Calculated properties

When interstitial manganese (Mn(i)) in zinc blende ZnSe is calculated with DFT-r2SCAN, the distance from the Mn atom to its nearest neighbour, Se (charge +2) is 2.49 Å and the distance from the Mn atom to its nearest neighbour, Zn (charge +1) is 2.42 Å.